formula & symmetry & system & theory & total magnetic moment per atom [μB/atom] \\
\hline
Ga6Co5Mn & Cmmm, #65 & on the lattice of MnCo5Al6 & PBEsol & 0.06 \\
CuCoRhIr & P3m1, #156 & spins tetrahedral & LDA & 0.00 \\